1. bond scission of adsorbed CCCH2O that gives CCCHO* and H* on copper (111): RPBE//rev-vdW-DF2 (remark: not checked against measurements) ΔE_r (each adsorbed species calculated separately) 0.12 eV
2. CHC* dissociation to C2* + H* over ε-TaN(10-11) with N termination: rev-vdW-DF2 (remark: not checked against measurements) ΔE_r (each adsorbed species calculated separately) -0.42 eV
3. clean Ru(0001), reaction AlMe3 → AlCH3* + CH3* + CH3* (in which further bonds part too; AlMe3 = trimethylaluminium), 1.01 nm² surface unit cell: r²SCAN+rVV10 (remark: not checked against measurements; other bonds change too) energy change from isolated reactants to adsorbed products, surface annealed -3.35 eV
4. SiOCH model surface of methylated a-SiO2 (2.8 Si-CH3/nm², 1.4 OH/nm²), reaction [C5H7O2]* + MoO2Cl2 → Cl* + [C5H7O2]MoO2Cl* at a full inhibitor layer of acetylacetone (enol) (bound by Hacac + OH* → C5H7O2* + H2O; 0.7 per nm²), 1.45 nm² surface unit cell: HSE06-D3(BJ)//r²SCAN+rVV10 (remark: not checked against measurements; one patch of a glass that a learned potential made; the slab may have a lower form) reaction energy from the separated reactants to the adsorbed products 0.74 eV
5. a-Si3N4 with 4.3 NH2/nm² and 4.3 NH/nm², reaction N-H* + HfCp(NMe2)3 → N-Hf(C5H5)(NMe2)2* + HNMe2 (HfCp(NMe2)3 = (cyclopentadienyl)tris(dimethylamido)hafnium) at a full inhibitor layer of methanesulfonic acid (bound by MeSO3H + NH2* → CH3SO3* + NH3; 3.4 per nm²), less one molecule per cell,, 1.16 nm² surface unit cell: optB88-vdW//r²SCAN+rVV10 (remark: not checked against measurements; a spectator ligand has slipped on or left its metal; its edge-sharing tetrahedra may be unusually reactive; one patch of a glass that a learned potential made; the slab has a lower form) reaction energy from the separated reactants to the adsorbed products 0.70 eV
6. bond scission of adsorbed CH3 that gives CH2* and H* on rhodium (211): r²SCAN+rVV10//rev-vdW-DF2 (remark: not checked against measurements; the slab's lower magnetic state isn't used) ΔE_r (each adsorbed species calculated separately) -0.10 eV
7. AlN(0001) with θ(NH2) = 0.75 and θ(NH3) = 0.25 per top-layer Al atom, reaction N-H* + Mo(NtBu)2(NMe2)2 → N-Mo(NtBu)2(NMe2)* + HNMe2 (Mo(NtBu)2(NMe2)2 = bis(tert-butylimido)bis(dimethylamido)molybdenum), 1.00 nm² surface unit cell: optB88-vdW//r²SCAN+rVV10 (remark: not checked against measurements; the polar slab has an unscreened field) overall energy change of reaction from isolated reactants to isolated products -0.76 eV
8. reaction Mo(N(CH3)2)2* → Mo(CH3NCH2)(N(CH3)2)* + H* on Mo(110): rev-vdW-DF2 (remark: this method puts whole depositions too far uphill) ΔE_r (each adsorbed species calculated separately) -0.77 eV
9. breakdown of Al(CH2CHCH2)(C2H5) already adsorbed on Al/Co-terminated CoAl(110) into Al(CH2CHCH2)* and C2H5*: RPBE//rev-vdW-DF2 (remark: this method puts whole depositions too far uphill) ΔE_r (each adsorbed species calculated separately) 0.51 eV
10. the reaction SiCl2CH3* → SiClCH3* + Cl* on Si-terminated NbSi2(10-12): rev-vdW-DF2 (remark: not checked against measurements) ΔE_r (each adsorbed species calculated separately) -0.39 eV
11. surface reaction BH2N(C(CH3)(NCH(CH3)2))(CH(CH3)2)(ads) → iPr-amd(ads) + BH2(ads) on Co(0001), iPr-amd: N,N'-diisopropylacetamidinate: r²SCAN+rVV10//rev-vdW-DF2 (remark: not checked against measurements) ΔE_r (each adsorbed species calculated separately) 0.81 eV
12. bond scission of adsorbed CNC(CH3)NCHO that gives CNC(CH3)NCO* and H* on iridium (111): RPBE//rev-vdW-DF2 (remark: not checked against measurements) ΔE_r (each adsorbed species calculated separately) -0.27 eV
13. stepped H-terminated 4H-SiC(0001) surface with bilayer-high steps, reaction H* + H* → H2(g) (recombinative desorption) at two neighbouring atoms of a step's edge (C-H and C-H), surface cell area 2.62 nm²: ωB97M-V//r²SCAN+rVV10 (remark: not checked against measurements; its electronic state is in doubt) energy of reaction to the adsorbed products (desorption not included) 4.58 eV, E_des (product) 0.07 eV
14. H-covered GaN(0001), with one Al atom in the nearest like top site that isn't bonded to the site, reaction H* + H* → H2(g) (recombinative desorption) at two neighbouring top atoms (Ga-H and Ga-H), 3/4 ML H, 1.05 nm² supercell: rev-vdW-DF2//r²SCAN+rVV10 (remark: not checked against measurements) reaction energy to the separated products 2.21 eV, energy of reaction to the adsorbed products (desorption not included) 2.06 eV, E_des (product) 0.15 eV
15. amorphous Si2N2O, reaction Si-O + NH3 → Si-NH2 + H-O of one molecule with one Si-O bond, at one 1.63 Å bond picked for a low transition state, with the attacked Si bonded to 3 O and 1 N, and the leaving O to 2 Si at an angle of 122° to the bond: r²SCAN+rVV10 (remark: this method missed its lab check on reaction energies; a learned potential made the glass; the attacked bond doesn't fully break) Δ_rE relative to the infinitely separated molecule and glass, negative if exoergic 0.00 eV
16. the reaction CCN* → CN* + C* on Ru/Si-terminated CsCl-type RuSi(110): RPBE//rev-vdW-DF2 (remark: not checked against measurements) ΔE_r (each adsorbed species calculated separately) 0.62 eV
17. otherwise clean Si0.5Ge0.5(001)-2×1, strained to the lattice of Si (−2.0%), reaction Si2H5* → SiH(SiH3)* + H* (decomposition of an adsorbed fragment; the group's H moves to a surface Si atom that is three or more bonds from its site, and its Si atom bonds to a surface Si atom that is bonded to its site) at the two atoms of one dimer (Si-Si2H5 and Si-H), 2.36 nm² cell: HSE06-D3(BJ)//r²SCAN+rVV10 (remark: not checked against measurements; one random arrangement of the alloy) reaction energy 0.38 eV
18. the reaction cyclo[CH2CH2CH2CHCH]* → cyclo[CH2CH2CHCHCH]* + H* on Si-terminated Mo3Si(110): r²SCAN+rVV10//rev-vdW-DF2 (remark: not checked against measurements) ΔE_r (each adsorbed species calculated separately) 0.26 eV
19. breakdown of CH2NC already adsorbed on Co/Si-terminated CoSi(100) into CH2* and CN*: RPBE//rev-vdW-DF2 (remark: not checked against measurements) ΔE_r (each adsorbed species calculated separately) -0.04 eV
20. BPSG with an atomic ratio B:P:Si = 3:2:14 (modeled as Si28B6P4O75), reaction Si-O + HF → Si-F + H-O of one molecule with one Si-O bond, single typical site: bond length 1.61 Å, Si under attack with 4 O neighbors, departing O with 2 Si neighbors and a bond angle of 137°: PBE0-D3(BJ) on r²SCAN+rVV10 geometries (remark: the same calculation in r2SCAN+rVV10 missed its lab check on reaction energies; the glass is a bond-switching model) Δ_rE relative to the infinitely separated molecule and glass, negative if exoergic -0.03 eV
21. scission of surface-bound CNH2 into surface-bound NH2 and a carbon adatom on the Al termination of RuAl(100): r²SCAN+rVV10//rev-vdW-DF2 (remark: not checked against measurements) ΔE_r (each adsorbed species calculated separately) -0.74 eV
22. splitting of surface-bound MoI into surface-bound Mo and I atoms on (10-11)-oriented, Si-terminated hexagonal MoSi2: rev-vdW-DF2 (remark: this method puts whole depositions too far uphill; the surface itself rearranges) ΔE_r (each adsorbed species calculated separately) 0.63 eV
23. Si(001) 2×1 surface without co-adsorbates, reaction SiH3* → SiH2* + H* (decomposition of an adsorbed fragment; the group's H moves to a surface Si atom that is bonded to its site, and its Si atom bonds to a surface Si atom that is bonded to its site) at neighbouring atoms of two dimers in one row (Si-SiH3 and Si-H), surface cell area 2.36 nm²: RPBE//r²SCAN+rVV10 (remark: not checked against measurements; a state with two lone dangling bonds may have a lower, spin-polarized form) reaction energy 0.03 eV
24. hydrogen-terminated Ge(001)-2×1 surface, reaction SiH2(g) + H* → SiH3* (insertion in a surface bond) at a surface Ge atom, surface cell area 2.56 nm²: r²SCAN+rVV10 (remark: not checked against measurements; a structure isn't fully relaxed) E(product) − E(separated reactants) -3.11 eV
25. bare Pt(111), reaction HfCl4 → HfCl3* + Cl* at a full inhibitor layer of acetylacetone (enol) (bound by Hacac → C5H7O2* + ½ H2; 2.4 per nm²), less one molecule per cell,, 1.67 nm² cell: r²SCAN+rVV10 (remark: not checked against measurements) reaction energy from the separated reactants to the adsorbed products -1.84 eV
26. reaction CCCC* → 2 C2* on Si-terminated tetragonal WSi2(112): rev-vdW-DF2 (remark: not checked against measurements) ΔE_r (each adsorbed species calculated separately) 0.96 eV
27. formation of 2 CCC* from open-chain C6* on TaSi2(10-12) with Si termination, chain-C6: a chain of bare carbon atoms: rev-vdW-DF2 (remark: not checked against measurements; the surface itself rearranges) ΔE_r (each adsorbed species calculated separately) -0.22 eV
28. non-crystalline HfO2 with 6.7 surface OH groups per square nanometer, reaction O-H* + PH2(tBu) → O-PH(tBu)* + H2 (PH2(tBu) = (tert-butyl)phosphine), 1.19 nm² surface unit cell: HSE06-D3(BJ)//r²SCAN+rVV10 (remark: not checked against measurements; one patch of a glass that a learned potential made; other bonds change too; the gaseous product is hardly bound there) reaction energy from the separated reactants to the adsorbed products 0.56 eV
29. amorphous MoO3 with 4.1 OH per nm² (a model of molybdenum's native oxide), reaction O-H* + SiMe2(NMe2)2 → O-SiMe2(NMe2)* + HNMe2 (SiMe2(NMe2)2 = bis(dimethylamino)dimethylsilane), 1.46 nm² cell: HSE06-D3(BJ)//r²SCAN+rVV10 (remark: not checked against measurements; one patch of a glass that a learned potential made) overall energy change of reaction from isolated reactants to isolated products -1.13 eV
30. the reaction SiH3F* → SiH2F* + H* on Si-terminated NiSi2(111): rev-vdW-DF2 (remark: not checked against measurements) ΔE_r (each adsorbed species calculated separately) -0.67 eV
31. clean W(110), reaction MoO2Cl2 → MoO2Cl* + Cl* at a full inhibitor layer of aniline (bound by aniline → C6H6N* + ½ H2; 2.0 per nm²), less one molecule per cell,, 1.48 nm² surface unit cell: r²SCAN+rVV10 (remark: not checked against measurements) reaction energy from the separated reactants to the adsorbed products -5.47 eV
32. splitting of chemisorbed SiCl2F2 into adsorbed SiClF2 and a chlorine adatom on Si-terminated CoSi2(111): optB88-vdW//rev-vdW-DF2 (remark: not checked against measurements) ΔE_r (each adsorbed species calculated separately) -0.66 eV